DFT results

We ran r2SCAN on C_Si at the coincidence-site-lattice interface between Si-terminated CoSi₂(111) and N-terminated wurtzite AlN(000-1) (1.10 nm² of interface per solute atom, surface cell ratio 9:13, relative rotation 13.9°, residual AlN strain 0.7% / 0.7%) (remark: not checked against measurements; an idealized interface, with no sites tried inside the AlN; may depend strongly on the coverage; the conductor would break within itself first) and found that its E_seg,FS (substitutional site in bulk CoSi₂, solute on the CoSi₂ fracture surface, negative if favourable) is -1.00 eV. We ran HSE06 on r2SCAN geometries on a Ga atom (bonded to 4 O; to 5 O without the defect; 1.86 Å from the defect) at an O vacancy with one H 4.3 Å away (charge +1; as H on metal; the missing O was bonded to 1 In and 2 Ga; the metals nearest to the vacant site are Ga at 1.9 Å, In at 2.0 Å, Ga at 2.3 Å, In at 2.9 Å and Ga at 3.5 Å) in amorphous indium gallium oxide with an atomic In:Ga ratio of 1:2 (remark: such values missed their lab check; a learned potential made the glass) and found that its ⁷¹Ga quadrupolar coupling constant C_Q is 34.5 MHz. We ran r2SCAN on interstitial H next to interstitial O in bixbyite In2O3 (space group Ia-3) (net spin 1 μB at charge +2 and 0 μB at charge +1, in a metastable form at charge +1) (remark: the pair isn't bound at some charges; the host also self-traps holes; such energies were too low in their lab check) and found that its vertical photoionisation energy for hole release from charge state +2 is 1.08 eV. We ran LAK on r2SCAN geometries on an O atom (bonded to 2 In and 2 Zn at 1.96 to 2.23 Å) in amorphous In-Zn oxide (In:Zn = 1:1) (defect-free, quenched sample 7) (remark: such values missed their lab check; a learned potential made the glass) and found that its nuclear quadrupole coupling constant C_Q of ¹⁷O is 4.46 MHz. When an MFM capacitor at V = 0 (film: Pca21 Hf₀.₅Zr₀.₅O₂ (001), both electrodes: TaN (111) with Ta termination) (cation-ordered alloy, 8 cation planes thick, rocksalt TaN coherently strained to the film, sharp interfaces, no domain walls, P with respect to cubic fluorite, hydrogen excess of 1/2 per outermost cation at the upper interface, P toward that interface) is calculated with r2SCAN+rVV10 (remark: not checked against measurements), the mean out-of-plane polar cation–anion displacement δz in the bulk crystal is 0.29 Å. We ran PBEsol ΔSCF on r2SCAN+rVV10 geometries on a surface Hf atom (bonded to 6 O, and to F of the adsorbate; 1.3 Å below the adsorbate-free surface's top heavy atom) beside reacted CF2 (split into CF (on Hf and O) and F (on Hf)) on bare (-111) surface of monoclinic HfO₂ (θ = 0.76 nm⁻²) (remark: its lab check passed, but had no case like this; its calibration, in a metal, may not carry over; other products may be lower; less sure for a transition metal in a compound) and found that its EB(Hf 4f7/2) (adsorbate-free surface E_vac = 0, calibrated to one experimental line) is 21.12 eV. When gaseous SbH2(NiPr2) (name: (diisopropylamido)dihydridoantimony) is calculated with ωB97X-D3(BJ), the Hirshfeld partial charge on antimony is 0.26 e, the lowest net charge from Hirshfeld population analysis on any single-atom H ligand of the central Sb is -0.08 e, the highest Hirshfeld atomic charge of a terminal hydrogen bound to the central antimony is -0.07 e and the q_Hirsh(NiPr₂) is -0.12 e. We ran rev-vdW-DF2 on subsurface interstitial Cl under the Ti(0001) surface (1.9 Cl atoms/nm², most stable site 2.15 to 4.3 Å deep) (remark: this method missed its lab check on pure metals; magnetic, but relaxed without spin) and found that its Cl absorption energy relative to gas-phase HCl − ½ H₂ (negative = exothermic) is -0.23 eV and its energy relative to adsorbed Cl is 2.63 eV. We ran HSE06 on an O vacancy near the interface of SiO2 on Si0.75Ge0.25(001) strained to Si (0.9 Å into the Si0.75Ge0.25 from interface 1, total charge 0, reaction: among the atoms of Si-Si + NH3, a step that breaks N-H and forms Si-H) (remark: one path at one site in one model; a more direct path may be much lower; not checked against measurements) and found that its TS energy referenced to the separated reactants, neutral site and gas-phase NH₃ is 0.36 eV. When GaSb (space group #216) (pure shear stress on the (111) plane in the [-1-12] direction) is calculated with PBEsol, the true shear stress at a shear strain of 1.4% is 0.37 GPa, the true shear stress at a shear strain of 3.5% is 0.95 GPa, the true shear stress at a shear strain of 7% is 1.94 GPa, the true shear stress at a shear strain of 10.5% is 2.97 GPa, the true shear stress at a shear strain of 14% is 3.89 GPa and the true shear stress at a shear strain of 17.5% is 4.69 GPa. When an Au_Si-Siᵢ pair in diamond cubic Si (space group #227) (N↑ − N↓ equivalent to 1 μB at q = 0 and 0 μB at q = -1, higher-lying local minimum at q = 0) is calculated with DD-r2SCAN (remark: it has rearranged away from the named sites; one charge is never the lowest (negative U); such values missed their lab check), the vertical emission energy for radiative electron capture at charge state 0 is 0.14 eV, the vertical optical transition energy for electron ionization at q = -1 is 0.86 eV, the photon energy of vertical emission on hole capture at charge -1, if radiative is 0.29 eV and the vertical photoionisation energy for hole release from charge state 0 is 1.01 eV. When an O atom (bonded to 2 Si at 1.65 Å with an angle of 123°; 2.9 Å from the defect's centre; 3.3 Å into the amorphous SiO2 from the electrode's outer plane) at C on O's site (1.4 Å outside the electrode's outer plane) in a stack of amorphous SiO2 between Mo(110) electrodes with 1.8 more O per nm² is calculated with LAK ΔSCF on r2SCAN geometries (remark: atoms' shifts narrowly missed their lab check; one small model of the interface; the stack has a lower, rebuilt form), the O 1s chemical shift relative to the same atom in the absence of the defect is -0.55 eV. When Sn on Ga's site next to a vacancy of Ga in β-Ga2O3 (space group C2/m) (charge 0, spin 1, on the Ga site with 4 O at a mean 1.84 Å and the Ga site with 4 O at a mean 1.84 Å, about C2h symmetry, nucleus: O with 2 Ga at 1.98 Å, with the most spin, mean of 2 alike) is calculated with HSE06, the ¹⁷O A-tensor eigenvalue of smallest magnitude is 44.4 MHz, the ¹⁷O principal hyperfine coupling constant (middle by magnitude) is 45.6 MHz, the principal component of A(¹⁷O) with the largest absolute value is -159 MHz and the core-polarisation term of the isotropic ¹⁷O HFCC is 58.2 MHz. We ran r2SCAN on a Ga atom (bonded to 5 O; 3.63 Å from the defect) at an O vacancy holding one H (charge +1; as H on metal; the missing O was bonded to 1 In and 2 Zn; nearest metals Zn at 1.8 Å, In at 2.0 Å, Zn at 2.6 Å, Zn at 3.4 Å and Zn at 3.4 Å) in a-In–Ga–Zn–O with cation ratio In:Ga:Zn = 2:1:3 (remark: not checked against measurements; a learned potential made the glass; without the cell's charged background, about 0.2 eV higher per unit of positive charge; with the core hole its sign may differ) and found that its initial-state chemical shift of the Ga 1s binding energy from its mean in the defect-free film is 0.23 eV and its ΔEB(Ga 1s, initial state) with respect to the same site in the defect-free cell is 0.05 eV. We ran r2SCAN ΔSCF on r2SCAN+rVV10 geometries on a surface Ga atom (bonded to 3 N, and to C of the adsorbate; 0.1 Å above the adsorbate-free surface's top heavy atom) beside intact adsorbed AlMe3 on clean (10-10)-oriented GaN surface (θ = 1.01 nm⁻²) (remark: its lab check passed, but had no case like this; partly dissociated, with a bond stretched by over 18%; its calibration, in a metal, may not carry over; at best metastable, as a reacted form is lower) and found that its EB(Ga 2p3/2) (adsorbate-free surface E_vac = 0, calibrated to one experimental line) is 1121.33 eV. We ran LAK on r2SCAN geometries on a Zn atom (bonded to 5 O; 3.89 Å from the defect) at interstitial H (charge +1; as a hydroxyl; nearest metals Ga at 2.6 Å, In at 2.7 Å, In at 2.7 Å, Ga at 3.0 Å and Zn at 3.4 Å) in amorphous InGaZnO₄ (remark: such values missed their lab check; a learned potential made the glass; includes a lasting rearrangement of the glass) and found that its ⁶⁷Zn quadrupole coupling constant (C_Q) is 21.2 MHz.